single Sb atom on freestanding pristine monolayer 1H-NbS2 by RPBE on rev-vdW-DF2 geometries (remark: the same calculation in r2SCAN+rVV10 missed its lab check) → maximum binding energy over all sites, relative to the free atom (positive = bound) 2.04 eV, penetration transition-state energy vs. free atom 3.22 eV
cubic iridium (Ir) in #225, interstitial C paired with Al substituting for Ir, supercell with 108 lattice sites by DFT-r2SCAN (remark: not checked against measurements; the interaction reaches far, so further shells and periodic images may matter) → binding energy of the lowest-energy configuration found (positive = attractive) 0.172 eV
one tantalum atom on an unsupported GaS monolayer with one sulfur vacancy on the upper side by RPBE on r²SCAN+rVV10 geometries (remark: the same calculation in r2SCAN+rVV10 missed its lab check) → maximum binding energy over all sites, relative to the free atom (positive = bound) 5.42 eV, energy relative to an adatom on the pristine sheet at its deepest site -3.05 eV
tetragonal copper dialuminide (CuAl2) in #140, interstitial O paired with Ti substituting for Al, θ phase structure, 96-site supercell, 2.05 Å apart, sharing no host neighbours, O beside 3 Al by DFT-r2SCAN (remark: not checked against measurements; the interaction reaches far, so further shells and periodic images may matter; may not be converged with the k-mesh) → Eb (positive if bound) -0.043 eV